transition-state theory on r²SCAN+rVV10 run on glassy TiSi2O6, one H2O molecule, at one cell's bottleneck, in a ring of 5 Ti, 7 Si and 12 O atoms, centred 1.82 Å from the nearest atom of the undisturbed glass, closest contact H to O 2.02 Å (remark: not checked against measurements; a learned potential made the glass; one of the path's saddles is unconfirmed, so the barrier may be too low; a lower path may be missing; uncertain by an order of magnitude or more; a real film may be far more permeable) finished: log_10 of the 200 °C dilute-gas permeability through that cell, expressed in mol s⁻¹ m⁻¹ Pa⁻¹ = -14.5, log_10 of the 400 °C dilute-gas permeability through that cell, expressed in mol s⁻¹ m⁻¹ Pa⁻¹ = -14.7, log_10 of the 900 °C dilute-gas permeability through that cell, expressed in mol s⁻¹ m⁻¹ Pa⁻¹ = -14.8
transition-state theory on r²SCAN+rVV10 run on SiOₓ glass (x = 1.5, simulated as Si44O66), one triplet O2 molecule, at one cell's bottleneck, in a ring of 7 Si and 7 O atoms, centred 2.32 Å from the nearest atom of the undisturbed glass, closest contact O to O 2.50 Å (remark: not checked against measurements; the glass is a bond-switching model; the search can miss sites where the gas takes an electron or reacts; uncertain by an order of magnitude or more; a real film may be far more permeable) finished: log_10 of the 25 °C dilute-gas permeability through that cell, expressed in mol s⁻¹ m⁻¹ Pa⁻¹ = -26.0, log_10 of the 200 °C dilute-gas permeability through that cell, expressed in mol s⁻¹ m⁻¹ Pa⁻¹ = -22.0, log_10 of the 400 °C dilute-gas permeability through that cell, expressed in mol s⁻¹ m⁻¹ Pa⁻¹ = -19.9, log_10 of the 900 °C dilute-gas permeability through that cell, expressed in mol s⁻¹ m⁻¹ Pa⁻¹ = -17.7
transition-state theory on r²SCAN+rVV10 run on glassy GeS2, one CH4 molecule, at one cell's bottleneck, centred 2.38 Å from the nearest atom of the undisturbed glass, closest contact H to S 2.37 Å (remark: not checked against measurements; a learned potential made the glass; the top is approximate, as no saddle converged; uncertain by an order of magnitude or more; a real film may be far more permeable) finished: log_10 of the 25 °C dilute-gas permeability through that cell, expressed in mol s⁻¹ m⁻¹ Pa⁻¹ = -30.7, log_10 of the 200 °C dilute-gas permeability through that cell, expressed in mol s⁻¹ m⁻¹ Pa⁻¹ = -24.9, log_10 of the 400 °C dilute-gas permeability through that cell, expressed in mol s⁻¹ m⁻¹ Pa⁻¹ = -21.8
transition-state theory on rev-vdW-DF2 on r²SCAN+rVV10 geometries run on glassy Y2Si2O7, one Ar atom (remark: not checked against measurements; a learned potential made the glass; uncertain by an order of magnitude or more; a real film may be far more permeable; in some cells one of the path's saddles is unconfirmed, so the barrier may be too low, or a lower path may be missing) finished: log₁₀[P/(mol m⁻¹ s⁻¹ Pa⁻¹)] for the dilute gas at 25 °C, 5-cell median = -77.2, log₁₀[P/(mol m⁻¹ s⁻¹ Pa⁻¹)] for the dilute gas at 200 °C, 5-cell median = -53.9, log₁₀[P/(mol m⁻¹ s⁻¹ Pa⁻¹)] for the dilute gas at 400 °C, 5-cell median = -42.1, log₁₀[P/(mol m⁻¹ s⁻¹ Pa⁻¹)] for the dilute gas at 900 °C, 5-cell median = -30.2
transition-state theory on r²SCAN+rVV10 run on borosilicate glass (BSG) with 4 B atoms per 15 Si atoms (Si30B8O72 cell), one HF molecule, at one cell's bottleneck, in a ring of 6 Si, 1 B and 7 O atoms, centred 2.13 Å from the nearest atom of the undisturbed glass, closest contact H to O 1.59 Å (remark: not checked against measurements; the glass is a bond-switching model; one of the path's saddles is unconfirmed, so the barrier may be too low; uncertain by an order of magnitude or more; a real film may be far more permeable) finished: log_10 of the 200 °C dilute-gas permeability through that cell, expressed in mol s⁻¹ m⁻¹ Pa⁻¹ = -15.5, log_10 of the 400 °C dilute-gas permeability through that cell, expressed in mol s⁻¹ m⁻¹ Pa⁻¹ = -15.3, log_10 of the 900 °C dilute-gas permeability through that cell, expressed in mol s⁻¹ m⁻¹ Pa⁻¹ = -15.1
transition-state theory on r²SCAN+rVV10 run on amorphous WO3, one Ar atom, at one cell's bottleneck, centred 3.4 Å from the nearest atom of the undisturbed glass, closest contact Ar to O 3.40 Å (remark: not checked against measurements; a learned potential made the glass; its cells are open ones, with large voids; one of the path's saddles is unconfirmed, so the barrier may be too low; uncertain by an order of magnitude or more; a real film may be far more permeable) finished: log_10 of the 200 °C dilute-gas permeability through that cell, expressed in mol s⁻¹ m⁻¹ Pa⁻¹ = -11.5, log_10 of the 400 °C dilute-gas permeability through that cell, expressed in mol s⁻¹ m⁻¹ Pa⁻¹ = -11.8